crystal & symmetry & method & V/N [Å³ per atom] \\
\hline
TiRhCuIn & F$\bar{4}$3m, cubic & r²SCAN & 15.3 \\
Cr(BF$_{4}$)Cl & C2/m, monoclinic & r2SCAN+U+rVV10 & 14.8 \\